Computed values

Cu2Al in Cmcm by r²SCAN -> wavelength (dip in reflectance) 530 nm, reflectance (dip in reflectance) 39 %
In$_{2}$Nb$_{3}$Se$_{4}$S$_{2}$ in No. 187 by r2SCAN+rVV10 -> mean Bader charge (In) 0.54 e, mean Bader charge (Nb) 1.47 e, mean Bader charge (Se) -0.82 e, mean Bader charge (S) -1.11 e